Simulation summary

At the DFT-r2SCAN level, the (10-1) facet of monoclinic HfZr2Ni2 (C2/m, #12) (spin-paired calculation) shows a surface energy of 1.87 J/m^2.

At the DFT-r2SCAN level, the (10-14) facet of rhombohedral CeThO4 (R-3m, #166) shows a surface energy of 0.90 J/m^2.

At the DFT-r2SCAN level, Ti3W2Si3O (P63/mcm) shows an E_form of -1.08 eV/atom.

At the DFT-r2SCAN level, tetragonal Er2NiRuSn2SiTe (P4/nmm, #129) shows a Wulff-shape surface energy Σγ_hkl A_hkl/ΣA_hkl of 0.72 J/m^2, a percentage of total facet area from the dominant form in the equilibrium morphology of 55 %, a flatness of the Wulff polyhedron of 2.79, an elongation of the Wulff polyhedron of 1, a sphericity Ψ of the equilibrium particle shape of 0.77 and a formation energy of a 5-nanometer particle of -0.712 eV/atom.